crystal & space group & functional & energy spacing of the two uppermost valence bands [eV] \\
\hline
C10H12N2 & P21/c & r2SCAN+rVV10 & 0.18 \\
Cs2RbSn2Br7 & I4/mmm & r2SCAN+rVV10 & 0.36 \\
rhombohedral Cs₈HBr₄Cl₃ & R3̄m & r2SCAN+rVV10 & 1.72 \\
triclinic C₁₄H₁₇NO & P1̄ & r2SCAN+rVV10 & 0.06 \\
orthorhombic TlPSeS₂ & Immm & r2SCAN+rVV10 & 0.01 \\
monoclinic C₄H₆HgN₈S₂ & P2₁/c & r2SCAN+rVV10 & 0.10 \\
monoclinic GaHg₂NaF₈ & P2/m & DFT-r2SCAN & 0.07 \\
triclinic C₁₂H₂₀ & P1̄ & r2SCAN+rVV10 & 1.34 \\
Hf3TiO8 & I-42m & DFT-r2SCAN & 0.00 \\
monoclinic ZrGa₂Cl₆ & P2₁/c & r2SCAN+rVV10 & 0.00 \\
C4N5S3Cl3 & P21/m & r2SCAN+rVV10 & 0.38 \\
monoclinic tin hexathiohypodiphosphate (Sn₂P₂S₆) & C2/m & r2SCAN+rVV10 & 0.29 \\
monoclinic HfInCuS₃ & P2₁/m & DFT-r2SCAN & 0.15 \\
RbNbWO6 & Imma & DFT-r2SCAN & 0.00 \\
trigonal CdYRbCl₆ & P3̄1c & r2SCAN+rVV10 & 0.00 \\
monoclinic KZrHP₂O₈ & P2/c & DFT-r2SCAN & 0.00 \\